formula & symmetry & system & method & remark & result \\
\hline
gas-phase dissociative ionization e⁻ + GaH(NMe2)2 → Ga(NMe2)2 + H⁺ + 2 e⁻ & - & - & CCSD(T)//ωB97X-D3(BJ) & not checked against measurements & reaction threshold energy from thermochemistry at 0 K 17.13 eV \\
amorphous GaZnO_x (Ga/Zn = 1/1) & - & 13 O atoms (those within 4 Å of the defect) at interstitial H (charge -1; as H on metal; nearest metals Zn at 1.7 Å, Zn at 1.7 Å, Ga at 2.6 Å, Ga at 3.0 Å and Zn at 3.4 Å) & r2SCAN & not checked against measurements; a learned potential made the glass; the structure isn't a minimum in HSE06; usually not the lowest form at this charge; without the cell's charged background, about 0.2 eV higher per unit of positive charge & average O 1s XPS binding-energy shift (initial-state approximation, referenced to the same atoms without the defect) -0.04 eV \\
wurtzite InN & P6_3mc, #186 & tantalum dopant on an indium site, charge +2, no free-carrier scattering, 1e20 defects/cm³ & r²SCAN + T-matrix and Boltzmann transport & this method missed its lab check on dopants that give free carriers; the defect's scattering is probably a little low & average phonon-defect scattering rate at 0.5 THz 0.014 ns⁻¹; average phonon-defect scattering rate at 1 THz 0.24 ns⁻¹; average phonon-defect scattering rate at 1.5 THz 1.4 ns⁻¹; average phonon-defect scattering rate at 2 THz 4.7 ns⁻¹; average phonon-defect scattering rate at 3 THz 21 ns⁻¹; average phonon-defect scattering rate at 4 THz 25 ns⁻¹ \\
monoclinic HfO2 & - & complex formed by a sulfur dopant on an oxygen site and a sulfur dopant on an oxygen site, charge +1, spin 1/2, on the O site with 3 Hf at a mean 2.08 Å and the O site with 3 Hf at a mean 2.08 Å, about C1 symmetry, nucleus: O with 4 Hf at 2.14 to 2.26 Å, 2.97 Å from the atom with the most spin & HSE06 & this charge is never the stable one & a_iso(¹⁷O) -9.65 MHz; axial component of the ¹⁷O hyperfine tensor, (A∥ − A_iso)/2 -2.49 MHz; N↑ − N↓ in the atom's Voronoi cell 0.019 electrons; s-orbital spin population in the atom's PAW sphere 0.001 electrons; spin-up minus spin-down p occupation in the atom's PAW sphere 0.012 electrons \\
amorphous Si3N4 with 4.3 NH2 and 4.3 NH per nm² & - & C atom (bonded to 3 H and N; one of 8 alike) of intact adsorbed Ti(NMe2)4, coverage 0.86 per nm² & PBEsol ΔSCF on r²SCAN+rVV10 geometries & not checked against measurements; one small patch, and a learned potential made the glass; the surface is metastable, as it has a lower form; partly dissociated, with a bond stretched by over 18%; a bond of the surface opens & shift of the C 1s binding energy relative to C bonded to 3 H and N in gaseous Ti(NMe2)4, mean over 8 alike atoms -0.87 eV \\
amorphous GaZnO_x (Ga/Zn = 5/1) & - & O atom (bonded to 3 Ga; 2.46 Å from the defect) at an O vacancy holding two H (charge 0; as two H on metals; the missing O was bonded to 3 Ga; nearest metals Ga at 1.7 Å, Ga at 1.9 Å, Ga at 2.3 Å, Ga at 3.3 Å and Ga at 3.4 Å) & r2SCAN & not checked against measurements; a learned potential made the glass; with the core hole its sign may differ & initial-state O 1s core-level binding energy shift relative to the O average in the defect-free film 0.39 eV; initial-state O 1s core-level shift (CLS) from the same atom's binding energy in the pristine structure -0.12 eV \\
an O vacancy near the interface of HfO2/SiO2 on Si(001) (model 2) & - & 3.7 Å into the amorphous HfO2 from interface 3, the second interface of SiO2 with HfO2, at a site bonded to 3 Hf & TASK & one site in one model; a lower structure may be missing; the same calculation in HSE06 missed its lab check & Hubbard U of the defect level, U_eff, with q = +1 as the middle charge state -0.03 eV \\
NbC & Fm-3m, #225 & nickel dopant on a carbon site & optB86b-vdW on r²SCAN geometries & not checked against measurements & Ni impurity formation energy, referenced to bulk Ni and diamond 1.79 eV \\
clean (10-10) surface of GaN & - & Ta atom (bonded to 5 Cl, and to 2 N of the surface) of intact adsorbed TaCl5, coverage 1.01 per nm² & r²SCAN+rVV10 & partly dissociated, with a bond stretched by over 18% & minimum bond distance r_min(Ta–Cl) 2.34 Å; maximum bond distance r_max(Ta–Cl) 2.69 Å; Ta–N bond length to the surface 2.05 Å; z coordinate relative to the highest non-hydrogen atom of the slab without adsorbate 1.6 Å \\
SiO2(101) (α-cristobalite, 4.9 single silanols/nm²) & - & band of the scissor of CH2 bonded to two C (one mode per cell) at the reacting site before the step O-Ru(EtCp)* + N2H4 → O-Ru(NHNH2)* + EtCpH (earlier: Ru(EtCp)(dmpd) binds at O-H and loses dmpd as Hdmpd; dmpd = 2,4-dimethylpentadienyl), 1.6 nm² cell & r²SCAN+rVV10 & - & fraction of the band's vibrational character from the assigned motion 73 % \\
gaseous WCl5(thf)⁻ & - & anion of: pentachloro(tetrahydrofuran)tungsten & ωB97M-V//ωB97X-D3(BJ) & - & ground-state multiplicity 3 \\
PtSi & Pnma, #62 & MnP-type structure, axes b < a < c, in shear on (101) along [010], other stresses relaxed & PBEsol & not checked against measurements; in r2SCAN the structure is unstable, or nearly so, even before it's strained; earlier instabilities weren't tested & shear strain (engineering) at peak stress 17.5 % \\
an extra Ru atom in amorphous As2Se3 & - & charge +4, mean over cells' lowest sites & r2SCAN & this method missed its lab check; a learned potential made the glass; the guest binds to a flaw of the glass in some cells & minimum interatomic distance to Ru 2.38 Å \\
solid Fe(C5Me5)(C4H4N) (C4H4N has SMILES c1cc[n-]c1) & - & molecular crystal, space group P21/c, 4 formula units per primitive cell, an ordered model of a disordered crystal & PBE0-D4//rev-vdW-DF2 & the same calculation in rev-vdW-DF2 missed its lab check on differences between like compounds; melting and decomposition are ignored; this method overstates metal-organics' vapor pressures, on average over tenfold & log10 of the vapor pressure in Pa at 25 °C 1.6; log10 of the vapor pressure in Pa at 50 °C 2.7; log10 of the vapor pressure in Pa at 100 °C 4.5; log10 of the vapor pressure in Pa at 150 °C 5.8; T_sub at a vapor pressure of 1 Torr 310 K \\
formation of SiF3(OP(O)(OH)2) and CH3(NH2) from SiF3(NHCH3) and H3PO4 in water & - & undissociated molecules at 1 mol/L in pure water, no explicit solvent & ωB97M-V/SMD//B3LYP-D4 & checked against only a few measurements & Gibbs free energy of reaction at 25 °C -14.0 kJ/mol; ΔE_elec of reaction -19.9 kJ/mol \\
SiH(CH3)3 adsorbed on Mo(110) precovered with 7.1 CH3 per nm² & - & 1.12 nm² cell & rev-vdW-DF2 & - & d(C–Si) in the adsorbate 1.88 Å; d(Si–H) in the adsorbate 1.50 Å \\
cassiterite (SnO2) & - & yttrium dopant on a tin site, net spin 2 μB at charge +1 and 1 μB at charge 0 & HSE06 & such values missed their lab check & effective phonon energy ħΩ in charge state +1, along the +1/0 configuration coordinate 24 meV; reorganisation energy λ for q = 0, starting at the q = +1 equilibrium geometry 1.28 eV; Huang–Rhys factor on the q = 0 potential energy surface, starting from the q = +1 structure 39; effective phonon energy ħΩ in charge state 0, along the +1/0 configuration coordinate 28 meV \\
amorphous InGaZnO_x (In/Ga/Zn molar ratio 1/4/1) & - & O atom (bonded to 2 In, 1 Ga and 1 Zn; 3.03 Å from the defect) at an O vacancy (charge 0; the missing O was bonded to 3 Ga; nearest metals Ga at 1.2 Å, Ga at 1.7 Å, Ga at 3.0 Å, Zn at 3.1 Å and Ga at 3.5 Å) & r2SCAN & such values missed their lab check; a learned potential made the glass & ¹⁷O quadrupole coupling constant (C_Q) 2.58 MHz; asymmetry ηQ of the quadrupole coupling tensor 0.71 \\
H-covered AlN(000-1) & - & reaction InCH3(g) + H* → InH(CH3)* (insertion in a surface bond) at a surface N atom, H on three top atoms in four, 1.00 nm² cell & r²SCAN+rVV10 & charges from the smooth valence density & Bader charge summed over the atoms from the gas phase, transition state 0.54 e; adsorbed-product Bader charge summed over the atoms from the gas 0.88 e \\
cluster of 3 Nb atoms on the bare TaC(100) surface & - & lowest flat-lying form & r²SCAN+rVV10 & - & min. d(Nb–Nb), intracluster 2.52 Å; nearest-neighbour distance to surface C 2.05 Å; cluster net charge from Bader analysis 1.01 e; Hirshfeld-partitioned net spin moment on the supported cluster 1.4 Bohr magnetons; E_adh (vs. isolated cluster at its as-adsorbed geometry, positive if bound) 10.51 eV \\
SiOCN glass (H atomic fraction 11%, model stoichiometry Si40O40N18C10H14) & - & reaction Si-N + CH3OH → Si-OCH3 + H-N of one molecule with one Si-N bond, at one 1.72 Å bond picked for a low transition state, with the attacked Si bonded to 1 O and 3 N, and the leaving N to 1 H and 2 Si at angles of 116° and 116° to the bond, before the molecule comes & r²SCAN+rVV10 & the glass is a bond-switching model & QTAIM charge of the attacked Si center 3.14 e; Bader charge on the leaving N atom -2.00 e \\
SiHCl3* → SiHCl2* + Cl* over Ni/Si-terminated NiSi(111) carrying 1.9 dmap/nm² & - & 1.54 nm² cell, dmap: 1-dimethylamino-2-propoxide & r²SCAN+rVV10//rev-vdW-DF2 & the same calculation in rev-vdW-DF2 missed its lab check on clean surfaces' barriers; the layer has a lower arrangement that the search missed; the clean surface was searched harder than the layer; the saddle is mainly another motion than the bond's breaking; the clean surface's cell may differ in width & transition-state destabilisation relative to the clean surface, both energies referenced to the gas (positive = less stable) -0.22 eV \\
free-standing Hf0.5Zr0.5O2 slab (parent phase: monoclinic P21/c, orientation: (001), cation layers: 6) & - & Hf and Zr in alternate planes, with 4 H2O taken up on each face per 27 Å² cell & HSE06 on r²SCAN+rVV10 geometries & this method missed its lab check; some molecules are loosely bound and turn easily; sensitive to the arrangement of H; the k-mesh can miss a band edge & IP (bulk VBM, lower-vacuum-level side) 7.42 eV \\
gas-phase dissociative ionization e⁻ + Co(CO)2(NO)(PMe3) → Co(CO)2(NO) + PMe3⁺ + 2 e⁻ & - & - & B2GP-PLYP-D3(BJ)//ωB97X-D3(BJ) & not checked against measurements & reaction threshold energy from thermochemistry at 0 K 9.73 eV \\
surface-fluorinated α-Al2O3(0001), 10.2 F nm⁻² & - & reaction Al(NH2)2* + F* + NH3(g) → Al(NH2)3* + HF(g) at a top Al atom (originally bonded to 3 F and 3 O), in a rebuilt form of the surface, 1.37 nm² cell & ωB97M-V//r²SCAN+rVV10 & not checked against measurements; the surface has many rebuilt forms, and lower ones may exist & ligand-uptake reaction energy 0.85 eV \\
breaking of the silicon-silicon bond in SiH(SiH3)2-SiH3 (a molecular model of silicon) by the OH⁻ ion in water & - & 4 further explicit waters, etchant at 1 mol/L, associative path & ωB97M-V/SMD//B3LYP-D4 & this method missed its lab check & ΔGPC relative to isolated reactants (T = 25 °C) -62.1 kJ/mol \\
(100)-oriented Si (2×1 reconstruction, starting termination of one H per dimer atom, subsequent HCl uptake of 1.7 nm⁻²) & - & recoil ejection of H from the surface, kick along the outward normal to the H atom, which has 1 H-Si bond to the surface and lies 0.56 Å below the highest atom, 1.18 nm² cell at 0 K, one trajectory after a recoil of 3.701 eV & r²SCAN molecular dynamics & - & increase in potential energy at t = 2.14 fs 1.11 eV; increase in potential energy at t = 4.95 fs 2.49 eV; increase in potential energy at t = 9.2 fs 3.12 eV; increase in potential energy at t = 15.3 fs 3.38 eV \\
niobium replacing one titanium atom 4.6 Å below the C54 TiSi2(131) surface terminated by silicon and titanium & - & axes a < b < c & RPBE on rescaled rev-vdW-DF2 geometries & the same calculation in rev-vdW-DF2 missed its lab check on pure metals & E_sub (Nb replacing Ti, solid Nb and Ti as references) -0.07 eV \\
interstitial hydrogen in amorphous indium titanium oxide (In:Ti = 5:1) & - & 155-atom sample no. 6, Fermi level at the conduction band minimum, against ½H2 & HSE06 (relaxed in HSE06) & a learned potential made the glass; not checked against measurements & formation energy at the most stable site in charge state +1 -1.17 eV; formation energy at the most stable site in charge state -1 (hydride only at charge -1) 0.75 eV \\
amorphous Hf2Si2O5N2 & - & one N2 molecule, at one cell's bottleneck, centred 1.81 Å from the nearest atom of the undisturbed glass, closest contact N to Hf 2.11 Å & r²SCAN on r²SCAN+rVV10 geometries & not checked against measurements; a learned potential made the glass; bonds of the glass change; for the intact gas, which may also react with the glass & permeation barrier (highest point on the lowest-barrier path through the glass, relative to the free gas) 4.27 eV; percolation barrier for diffusion through the glass, measured from the deepest site 3.02 eV \\
AlCl* → Al* + Cl* on Rh(100) & - & - & rev-vdW-DF2 & - & dTS(Al-Cl), breaking bond 2.67 Å; absolute value of the transition-state imaginary frequency, frozen slab 120 cm^-1; net atomic Bader charges summed over the adsorbate in the transition state 0.92 e; ZPE(TS) − ZPE(reactant state) -0.01 eV \\
InAl3P4 & P-43m & Nb on Al's site, an ordered alloy & HSE06 & - & emission FWHM at 300 K for electron capture in charge state +1 0.24 eV \\